{"compound": "monoclinic LiScGa2Cl6", "space_group": "P21/c", "method": "HSE06 hybrid DFT", "calculated bandgap [eV]": 4.0}
{"compound": "rhombohedral NaLi2SbBr6", "space_group": "R3", "method": "r2SCAN+rVV10", "per-atom electron population of the occupied Sb(5s) states": 2.0, "centroid of the occupied Sb 5s PDOS (E_VBM = 0) [eV]": -7.44, "per-atom electron population of the occupied Sb(5p) states": 2.1, "per-atom electron population of the occupied Br(4p) states": 5.5, "centroid of the occupied Br 4p PDOS (E_VBM = 0) [eV]": -1.87}
{"compound": "orthorhombic ZnAl2", "space_group": "Pnma", "method": "r2SCAN meta-GGA", "formation energy from the elements [eV per atom]": 0.0}
{"compound": "C2H18CdN2O12S2", "space_group": "P-1", "method": "r2SCAN+rVV10", "per-atom electron population of the occupied C(2p) states": 2.9, "centroid of the occupied C 2p PDOS (E_VBM = 0) [eV]": -4.80, "per-atom electron population of the occupied S(3p) states": 1.2, "centroid of the occupied S 3p PDOS (E_VBM = 0) [eV]": -5.69, "per-atom electron population of the occupied O(2p) states": 5.0, "centroid of the occupied O 2p PDOS (E_VBM = 0) [eV]": -2.86}
{"compound": "TaNb4B6", "space_group": "Cmmm", "method": "r2SCAN meta-GGA", "C11 [GPa]": 570, "C12 [GPa]": 131, "C13 [GPa]": 171, "C22 [GPa]": 565, "C23 [GPa]": 160, "C33 [GPa]": 500}
{"compound": "tetragonal Mo4Zn5", "space_group": "I4/mmm", "method": "r2SCAN meta-GGA", "reflectivity (450 nm) [%]": 53, "reflectivity (550 nm) [%]": 52, "reflectivity (633 nm) [%]": 53, "reflectivity (650 nm) [%]": 54}
{"compound": "monoclinic BiCmI6", "space_group": "C2", "method": "r2SCAN+rVV10", "EFG Vzz (Bi) [×10²¹ V/m²]": -2.65, "bismuth electric field gradient (EFG) asymmetry parameter": 0.29, "unsigned quadrupole coupling constant (QCC) of Bi [MHz]": 27.0, "position of the highest-frequency peak in the bismuth NQR spectrum [MHz]": 4.47}
{"compound": "cubic ScRhIrZn", "space_group": "F-43m", "method": "r2SCAN meta-GGA", "free-carrier plasma energy without interband screening [eV]": 6.07, "energy of the lowest-lying plasmon [eV]": 13.99, "localised surface plasmon Q factor (−ε1/ε2) for 633 nm light": 0.16, "αs (opaque sample) [%]": 41, "fraction of daylight transmitted by a 10-nm-thick film [%]": 27, "average imaginary part of the interband relative permittivity (800–2500 nm)": 20}
{"compound": "orthorhombic Nb2Si", "space_group": "Pnma", "method": "r2SCAN meta-GGA", "distance between the nearest niobium and silicon atoms [Å]": 2.56}
{"compound": "Y3Rh2Zn9", "space_group": "Immm", "method": "r2SCAN meta-GGA", "Fermi-level DOS projected onto Y 4d orbitals (per eV per Y atom)": 1.13, "Fermi-level DOS projected onto Rh 4d orbitals (per eV per Rh atom)": 0.53, "Fermi-level DOS projected onto Zn 3d orbitals (per eV per Zn atom)": 0.013}
{"compound": "orthorhombic ZnNiMnO(PO4)2", "space_group": "Pnma", "method": "r2SCAN+U", "electron effective mass along the b axis [m0]": 0.34, "a-axis electron effective mass [m0]": 18}
{"compound": "monoclinic MgHfZr2N4", "space_group": "P2/m", "method": "r2SCAN meta-GGA", "free-carrier plasma energy without interband screening [eV]": 5.78, "lowest bare plasma energy over all polarisations [eV]": 5.18, "energy of the lowest-lying plasmon [eV]": 2.43, "photon-energy span of the clear window above the plasmon [eV]": 0.58, "localised surface plasmon Q factor (−ε1/ε2) for 633 nm light": 0.90, "αs (opaque sample) [%]": 39}
{"compound": "tetragonal Ba2ScPd3As4", "space_group": "P-4m2", "method": "r2SCAN meta-GGA", "free-carrier plasma energy without interband screening [eV]": 2.88, "lowest bare plasma energy over all polarisations [eV]": 1.06, "energy of the lowest-lying plasmon [eV]": 12.37, "αs (opaque sample) [%]": 55, "fraction of daylight transmitted by a 10-nm-thick film [%]": 43, "spectral width of the hyperbolic regime [eV]": 0.00}
{"compound": "tetragonal Fr4HfSe4", "space_group": "I-42m", "method": "r2SCAN+rVV10", "mean atomic volume [Å^3/atom]": 44}
{"compound": "C15 LaRu2", "space_group": "Fd-3m", "method": "r2SCAN meta-GGA", "Fermi-level DOS projected onto La 5d orbitals (per eV per La atom)": 0.30, "Fermi-level DOS projected onto La 4f orbitals (per eV per La atom)": 0.084, "Fermi-level DOS projected onto Ru 4d orbitals (per eV per Ru atom)": 1.33}
{"compound": "NiAgZn6", "space_group": "P4/mmm", "method": "r2SCAN meta-GGA", "modulus of rigidity (G) [GPa]": 37.3, "modulus of elasticity [GPa]": 101, "Poisson coefficient": 0.35, "D_calc [g cm⁻³]": 8.49, "bulk modulus [GPa]": 116, "universal anisotropy": 2.9}
{"compound": "tetragonal K2ScSi4O10F", "space_group": "I4/m", "method": "r2SCAN meta-GGA", "unsigned quadrupole coupling constant (QCC) of Sc [MHz]": 15.0, "position of the highest-frequency peak in the scandium NQR spectrum [MHz]": 3.21, "EFG Vzz (Si) [×10²¹ V/m²]": -3.35, "silicon electric field gradient (EFG) asymmetry parameter": 0.17}
{"compound": "CsMgPuF6", "space_group": "Imma", "method": "r2SCAN+U", "valence band edge splitting ΔEv between spin channels [eV]": 3.45, "opposite-spin CBM relative to the overall CBM [eV]": 1.52}
{"compound": "Cs4GeCl6", "space_group": "R-3c", "method": "r2SCAN+rVV10", "distance between the nearest germanium and chlorine atoms [Å]": 2.71, "distance between the nearest cesium and chlorine atoms [Å]": 3.37}
{"compound": "orthorhombic KCe2Se4", "space_group": "Imma", "method": "r2SCAN+rVV10", "average atomic basin volume of potassium from Bader analysis [Å3]": 20.7, "average atomic basin volume of cerium from Bader analysis [Å3]": 20.7, "average atomic basin volume of selenium from Bader analysis [Å3]": 40.7}
{"compound": "rhombohedral Ag3TeS3Br", "space_group": "R3m", "method": "r2SCAN+rVV10", "centroid of the occupied S 3p PDOS (E_VBM = 0) [eV]": -3.18, "per-atom electron population of the occupied Br(4p) states": 5.6, "centroid of the occupied Br 4p PDOS (E_VBM = 0) [eV]": -2.14}
{"compound": "trigonal ZnPtAsO6", "space_group": "P-31c", "method": "r2SCAN meta-GGA", "per-atom electron population of the occupied As(4p) states": 1.1, "band center ε_4p − EF of occupied As states [eV]": -6.20, "per-atom electron population of the occupied O(2p) states": 4.9, "band center ε_2p − EF of occupied O states [eV]": -3.64}
{"compound": "trigonal Ni4Ta2O9", "space_group": "P-3c1", "method": "r2SCAN+U", "DOS effective mass md* of the conduction band [m0]": 11, "effective density of states for electrons at T = 300 K [cm^-3]": 9.3e+20, "energy difference from the first conduction band to the next with the same spin [eV]": 0.00, "effective mass (holes) [m0]": 7.0, "effective hole mass for density of states calculations [m0]": 7.9, "effective valence band density of states (300 K) [cm^-3]": 5.6e+20}
{"compound": "monoclinic V5Ru6Si", "space_group": "P2/m", "method": "r2SCAN meta-GGA", "worst-axis resistivity scaling figure of merit ρ0 × λ [×10⁻¹⁶ Ω m²]": 29.7}